NH4⁺-assisted cleavage by F⁻ of the Ge–Si bond in a Ge(SiH3)2(OH)-SiH3 cluster representing SiGe in water, 3 more waters included explicitly, 1 mol dm⁻³ etchant with its components already associated, proceeds directly with no adduct by r2SCAN-D4/SMD//B3LYP-D4 (remark: this method missed its lab check; the change with temperature is unreliable; rough, as its top isn't a saddle; ωB97M-V's barriers for Ge and SiGe are far above those from measured etch rates) → log10(k_Eyring/s⁻¹) per bond at 80 °C with 1 mol/L pre-associated etchant -10.2
SiF3-CH2Cl cluster (modelling a low-k film, as deposited or after a plasma) undergoing Si-C bond cleavage by F⁻ in water, 3 additional explicit H₂O, etchant at 1 mol L⁻¹, associative reaction path by r2SCAN-D4/SMD//B3LYP-D4 (remark: this method missed its lab check; the change with temperature is unreliable) → log10 of the pseudo-first-order Eyring rate constant per bond in s⁻¹ at 80 °C and 1 mol/L etchant -2.2
aqueous oxidation of the Ge-Si bond of Ge(OH)2-Si on an edge of a ten-atom cage cut from silicon and capped with H, as on a (100) face, with Si elsewhere (a cluster model of SiGe) by H2O2, with 3 extra water molecules treated explicitly, 1 mol L⁻¹ etchant, oxidation via a multistep mechanism by ωB97M-V/C-PCM//B3LYP-D4 (remark: this method missed its lab check; the change with temperature is unreliable; ωB97M-V's barriers for Ge and SiGe are far above those from measured etch rates) → log10 of the pseudo-first-order Eyring rate constant per bond in s⁻¹ at 80 °C and 1 mol/L etchant -0.7
cleavage of Si-O in Si(CH2NH2)(OH)2-OSiH3 by F⁻ in water, Si(CH2NH2)(OH)2-OSiH3 being a cluster model of either a low-k film or a silane monolayer, 3 additional explicit H₂O, etchant at 1 mol L⁻¹, associative reaction path by PBE0-D3(BJ)/SMD//B3LYP-D4 (remark: this method missed its lab check; the change with temperature is unreliable) → log10 of the pseudo-first-order Eyring rate constant per bond in s⁻¹ at 80 °C and 1 mol/L etchant 2.7
F⁻/NH4⁺-driven aqueous cleavage of the Si-N bond in the SiO_xN_y model cluster Si(OSiH3)3-NHSiH3, with 3 extra water molecules treated explicitly, 1 mol L⁻¹ preassembled etchant, via an associative pathway by PBE0-D3(BJ)/SMD//B3LYP-D4 (remark: this method missed its lab check; the change with temperature is unreliable; ωB97M-V's Si-N barriers are far below those from measured etch rates) → log10(k_Eyring/s⁻¹) per bond at 80 °C with 1 mol/L pre-associated etchant 3.2
the aqueous cleavage of the Si-H bond of SiH(SiH3)2-H (a cluster model of silicon) by HF, 6 further explicit waters, etchant at 1 mol/L, associative path by r2SCAN-D4/SMD//B3LYP-D4 (remark: this method missed its lab check; the change with temperature is unreliable) → log10 of the pseudo-first-order Eyring rate constant per bond in s⁻¹ at 80 °C and 1 mol/L etchant 0.0
F⁻-mediated splitting of Si(OSiH3)(OH)2-OSiH3 (SiO2 model cluster) at its Si–O bond under aqueous conditions, no extra explicit waters, [etchant] = 1 mol/L, by an associative mechanism by LC-ωPBE-D3(BJ)/SMD//B3LYP-D4 (remark: this method missed its lab check; the change with temperature is unreliable; with so few waters the barrier may be far off) → log10 of the pseudo-first-order Eyring rate constant per bond in s⁻¹ at 80 °C and 1 mol/L etchant 6.0
the aqueous cleavage of the Hf-O bond of Hf(OH)3-OHf(OH)3 (a cluster model of HfO2) by HF, 6 further explicit waters, etchant at 1 mol/L, a path on which the metal first binds the new group by PBE0-D3(BJ)/SMD//B3LYP-D4 (remark: this method missed its lab check; the change with temperature is unreliable; the metal has fewer neighbors than in many solids, so may react far more easily than its film; the metal may hold too few waters; ωB97M-V's barriers on metals are below measured ones; forms with a further bridge, which can be much lower, were left out) → log10 of the pseudo-first-order Eyring rate constant per bond in s⁻¹ at 80 °C and 1 mol/L etchant 4.7
the aqueous oxidation of the Si-Si bond of SiH2(SiH3)-SiH3 (a cluster model of silicon) by HO2⁻, 4 further explicit waters, etchant at 1 mol/L, multistep oxidation by LC-ωPBE-D3(BJ)/SMD//B3LYP-D4 (remark: this method missed its lab check; the change with temperature is unreliable) → log10 of the pseudo-first-order Eyring rate constant per bond in s⁻¹ at 80 °C and 1 mol/L etchant 0.8
aqueous-phase scission of the aluminum–nitrogen bond in Al(OH)2(H2O)-NH2 (a molecular model for AlN) by the OH⁻ ion, extra explicit H2O: 3, etchant: 1 mol/L, reaction type: hydrolysis by PBE0-D3(BJ)/SMD//B3LYP-D4 (remark: this method missed its lab check; the change with temperature is unreliable; the metal has fewer neighbors than in many solids, so may react far more easily than its film; the metal may hold too few waters; ωB97M-V's barriers on metals are below measured ones) → log10 of the pseudo-first-order Eyring rate constant per bond in s⁻¹ at 80 °C and 1 mol/L etchant 12.2
aqueous cleavage of the Si-Si bond of SiF2-Si on an edge of a ten-atom cage cut from silicon and capped with H, as on a (100) face (a cluster model of silicon) by acid hydrolysis with H3O⁺, 3 additional explicit H₂O, etchant at 1 mol L⁻¹, associative reaction path by PBE0-D3(BJ)/SMD//B3LYP-D4 (remark: this method missed its lab check; the change with temperature is unreliable; rough, as its top isn't a saddle; probably too high, as the hydronium must stay beside the bond) → log10 of the pseudo-first-order Eyring rate constant per bond in s⁻¹ at 80 °C and 1 mol/L etchant -9.1, log10 of the pseudo-first-order Eyring rate constant per bond in s⁻¹ at 160 °C and 1 mol/L etchant -7.1
the aqueous cleavage of the Hf-O bond of Hf(OH)3-OY(OH)2(H2O) (a cluster model of doped or mixed HfO2) by acid hydrolysis with H3O⁺, 3 further explicit waters, etchant at 1 mol/L, hydrolysis by r2SCAN-D4/SMD//B3LYP-D4 (remark: this method missed its lab check; the change with temperature is unreliable; the metal has fewer neighbors than in many solids, so may react far more easily than its film; the metal may hold too few waters; ωB97M-V's barriers on metals are below measured ones; forms with a further bridge, which can be much lower, were left out) → log10 of the pseudo-first-order Eyring rate constant per bond in s⁻¹ at 80 °C and 1 mol/L etchant 6.5, log10 of the pseudo-first-order Eyring rate constant per bond in s⁻¹ at 160 °C and 1 mol/L etchant 7.7
aqueous oxidation of the Si-H bond of Si(SiH3)(CH3)(OH)-H (a cluster model of silicon with carbon) by peracetic acid, with 3 extra water molecules treated explicitly, 1 mol L⁻¹ etchant, oxidation via a multistep mechanism by ωB97M-V/C-PCM//B3LYP-D4 (remark: this method missed its lab check; the change with temperature is unreliable) → log10 of the pseudo-first-order Eyring rate constant per bond in s⁻¹ at 80 °C and 1 mol/L etchant -5.7
aqueous In–As oxidation reaction between H2O2 and the In(OH)2(H2O)–AsH2 molecular cluster model of InAs, with 2 extra water molecules treated explicitly, 1 mol L⁻¹ etchant, oxidation via a multistep mechanism by LC-ωPBE-D3(BJ)/SMD//B3LYP-D4 (remark: this method missed its lab check; the change with temperature is unreliable; the metal has fewer neighbors than in many solids, so may react far more easily than its film; the metal may hold too few waters; ωB97M-V's barriers on metals are below measured ones) → log10 of the pseudo-first-order Eyring rate constant per bond in s⁻¹ at 80 °C and 1 mol/L etchant -9.9
hydrolysis of the Si–F bond of Si(OH)3-F in water, 4 additional explicit water molecules, pure water, associative mechanism by DLPNO-CCSD(T)/CBS//B3LYP-D4 plus ωB97M-V/SMD solvation (remark: this method missed its lab check; the change with temperature is unreliable) → common logarithm of the transition-state theory (TST) rate per bond per second in pure water at 80 °C -2.0, common logarithm of the transition-state theory (TST) rate per bond per second in pure water at 160 °C -1.3
aqueous cleavage of the Si-O bond of Si(OH)2F-OH by F⁻ with NH4⁺, with 3 extra water molecules treated explicitly, 1 mol L⁻¹ preassembled etchant, via an associative pathway by r2SCAN-D4/SMD//B3LYP-D4 (remark: this method missed its lab check; the change with temperature is unreliable) → log10(k_Eyring/s⁻¹) per bond at 80 °C with 1 mol/L pre-associated etchant 5.2